First-principles data

| formula | space group | case | functional | DOS within ~0.4 eV of E<sub>F</sub> [states/eV per atom] |
|---|---|---|---|---|
| Ta<sub>4</sub>AlC<sub>3</sub> | No. 194 | Cl substitutional on C (ClC) (site 1 of 2), dopant: Cl, 16.7% | r2SCAN | 0.353 |